the aqueous equilibrium [WO3(C6H4O2)(H2O)]²⁻ + C6H6O2 ⇌ [WO2(C6H4O2)2]²⁻ + 2 H2O, ligand, in any protonation state: catecholate; LC-ωPBE-D3(BJ)/SMD//B3LYP-D4 with no outer waters (remark: not checked against measurements, and ωB97M-V/SMD's mean absolute error on binding constants is 9.3 log units); logarithmic equilibrium constant log K at 25 °C 8.0
CoCl2(10-14) carrying one additional CoCl2 formula unit, reaction Co* + Cl* + HBr(g) → CoBr* + HCl(g) at the added Co atom (originally bonded to 4 Cl), periodic surface cell, 1.49 nm² in area; HSE06-D3(BJ)//r2SCAN+rVV10 (remark: not checked against measurements); reaction energy for uptake of the ligand -0.17 eV